Calculated properties

We ran r²SCAN+D4 on hexagonal Ta3MoS6 in P6_322 and found that its shear modulus is 86 GPa and its Young's modulus is 208 GPa.

When orthorhombic Bi12MnO20(110) in I222 (slab: large) is calculated with the study of adsorption in HSE06 (starting from r²SCAN's structures), the adsorption energy of NH3 by HSE06 is -0.49 eV.

When hexagonal ThAl2 in P6/mmm (elements: metals) is calculated with DFT (r2SCAN) (remark: another defect is cheaper), the energy of the cheapest swap of two unlike atoms is 4.74 eV.

When monoclinic Ba3BiO5 in Cm is calculated with r²SCAN+rVV10, the energy of formation is -2.4 eV/atom.